Within G0W0@r2SCAN, KHS2O7 (P2_1/c, monoclinic) is found to have a calculated least direct gap by G0W0 with spin-orbit coupling of 9.75 eV and a calculated excess of the least direct gap over the band gap by G0W0 with spin-orbit coupling of 0.02 eV. Na3PtIn3O8 (C2/m, monoclinic) was studied in G0W0@r2SCAN (with r2SCAN's spin-orbit coupling added), where its calculated least direct gap by G0W0 with spin-orbit coupling equals 3.70 eV and its calculated excess of the least direct gap over the band gap by G0W0 with spin-orbit coupling equals 0.03 eV. Within G0W0@r2SCAN (with r2SCAN's spin-orbit coupling added), GaGeS3 (P-31m, trigonal) is found to have a calculated least direct gap by G0W0 with spin-orbit coupling of 2.72 eV and a calculated excess of the least direct gap over the band gap by G0W0 with spin-orbit coupling of 0.56 eV. ZnBeGe2N4 (I-4, tetragonal) was studied in G0W0@r2SCAN (with r2SCAN's spin-orbit coupling added), where its calculated least direct gap by G0W0 with spin-orbit coupling equals 4.08 eV and its calculated excess of the least direct gap over the band gap by G0W0 with spin-orbit coupling equals 0.00 eV. Within G0W0@r2SCAN (with r2SCAN's spin-orbit coupling added), AlSiTe (R-3m, rhombohedral) is found to have a calculated least direct gap by G0W0 with spin-orbit coupling of 2.18 eV and a calculated excess of the least direct gap over the band gap by G0W0 with spin-orbit coupling of 0.39 eV. Within G0W0@r2SCAN (with r2SCAN's spin-orbit coupling added), AgAlTeS (Cc, monoclinic) is found to have a calculated least direct gap by G0W0 with spin-orbit coupling of 2.66 eV and a calculated excess of the least direct gap over the band gap by G0W0 with spin-orbit coupling of 0.00 eV. Within G0W0@r2SCAN (with r2SCAN's spin-orbit coupling added), Na2HgSiTe4 (I-42m, tetragonal) is found to have a calculated least direct gap by G0W0 with spin-orbit coupling of 1.16 eV and a calculated excess of the least direct gap over the band gap by G0W0 with spin-orbit coupling of 0.04 eV. Ag2BeGeS4 (I-4) was studied in G0W0@r2SCAN (with r2SCAN's spin-orbit coupling added), where its calculated least direct gap by G0W0 with spin-orbit coupling equals 2.77 eV and its calculated excess of the least direct gap over the band gap by G0W0 with spin-orbit coupling equals 0.00 eV. Within G0W0@r2SCAN (with r2SCAN's spin-orbit coupling added), Bi3O2Se3 (I4/mmm, tetragonal) is found to have a calculated least direct gap by G0W0 with spin-orbit coupling of 0.57 eV and a calculated excess of the least direct gap over the band gap by G0W0 with spin-orbit coupling of 0.00 eV. K2TeS3 (P-3) was studied in G0W0@r2SCAN (with r2SCAN's spin-orbit coupling added), where its calculated least direct gap by G0W0 with spin-orbit coupling equals 4.42 eV and its calculated excess of the least direct gap over the band gap by G0W0 with spin-orbit coupling equals 0.02 eV. Within G0W0@r2SCAN (with r2SCAN's spin-orbit coupling added), Ba3Lu2O6 (Cmce, orthorhombic) is found to have a calculated least direct gap by G0W0 with spin-orbit coupling of 4.07 eV and a calculated excess of the least direct gap over the band gap by G0W0 with spin-orbit coupling of 0.00 eV. Within G0W0@r2SCAN (with r2SCAN's spin-orbit coupling added), Mg2HgCdSe4 (I-42m, tetragonal) is found to have a calculated least direct gap by G0W0 with spin-orbit coupling of 2.28 eV and a calculated excess of the least direct gap over the band gap by G0W0 with spin-orbit coupling of 0.00 eV. alpha-Bi2Mo3O12 was studied in G0W0@r2SCAN (with r2SCAN's spin-orbit coupling added), where its calculated least direct gap by G0W0 with spin-orbit coupling equals 4.39 eV and its calculated excess of the least direct gap over the band gap by G0W0 with spin-orbit coupling equals 0.02 eV. Within G0W0@r2SCAN (with r2SCAN's spin-orbit coupling added), K2HgO2 (I4/mmm, tetragonal) is found to have a calculated least direct gap by G0W0 with spin-orbit coupling of 4.50 eV and a calculated excess of the least direct gap over the band gap by G0W0 with spin-orbit coupling of 0.32 eV. Within G0W0@r2SCAN (with r2SCAN's spin-orbit coupling added), ferroelectric LiTaO3 (R3c, rhombohedral) is found to have a calculated least direct gap by G0W0 with spin-orbit coupling of 5.80 eV and a calculated excess of the least direct gap over the band gap by G0W0 with spin-orbit coupling of 0.03 eV. Within G0W0@r2SCAN (with r2SCAN's spin-orbit coupling added), BiMgSe2I (C2/m, monoclinic) is found to have a calculated least direct gap by G0W0 with spin-orbit coupling of 2.13 eV and a calculated excess of the least direct gap over the band gap by G0W0 with spin-orbit coupling of 0.00 eV. Within G0W0@r2SCAN (with r2SCAN's spin-orbit coupling added), SrPbTi2O6 (Amm2, orthorhombic) is found to have a calculated least direct gap by G0W0 with spin-orbit coupling of 3.49 eV and a calculated excess of the least direct gap over the band gap by G0W0 with spin-orbit coupling of 0.00 eV. MgZn2S3 (Imm2, orthorhombic) was studied in G0W0@r2SCAN (with r2SCAN's spin-orbit coupling added), where its calculated least direct gap by G0W0 with spin-orbit coupling equals 4.09 eV and its calculated excess of the least direct gap over the band gap by G0W0 with spin-orbit coupling equals 0.00 eV. ordered CdSe0.2S0.8 (R3m, rhombohedral) was studied in G0W0@r2SCAN (with r2SCAN's spin-orbit coupling added), where its calculated least direct gap by G0W0 with spin-orbit coupling equals 1.89 eV and its calculated excess of the least direct gap over the band gap by G0W0 with spin-orbit coupling equals 0.00 eV. Within G0W0@r2SCAN (with r2SCAN's spin-orbit coupling added), Ag2InAlTe4 (I-4, tetragonal) is found to have a calculated least direct gap by G0W0 with spin-orbit coupling of 1.46 eV and a calculated excess of the least direct gap over the band gap by G0W0 with spin-orbit coupling of 0.00 eV. Ca5Sb2Te2 (Cmce) was studied in G0W0@r2SCAN (with r2SCAN's spin-orbit coupling added), where its calculated least direct gap by G0W0 with spin-orbit coupling equals 1.53 eV and its calculated excess of the least direct gap over the band gap by G0W0 with spin-orbit coupling equals 0.00 eV. Within G0W0@r2SCAN (with r2SCAN's spin-orbit coupling added), ordered ZnTe0.25Se0.75 (R3m, rhombohedral) is found to have a calculated least direct gap by G0W0 with spin-orbit coupling of 1.54 eV and a calculated excess of the least direct gap over the band gap by G0W0 with spin-orbit coupling of 0.00 eV. Rb4Au6Se3S2 (P31m, trigonal) was studied in G0W0@r2SCAN (with r2SCAN's spin-orbit coupling added), where its calculated least direct gap by G0W0 with spin-orbit coupling equals 3.36 eV and its calculated excess of the least direct gap over the band gap by G0W0 with spin-orbit coupling equals 0.05 eV. Within G0W0@r2SCAN (with r2SCAN's spin-orbit coupling added), NaAlPo2 (I4/mcm, tetragonal) is found to have a calculated least direct gap by G0W0 with spin-orbit coupling of 1.40 eV and a calculated excess of the least direct gap over the band gap by G0W0 with spin-orbit coupling of 0.00 eV.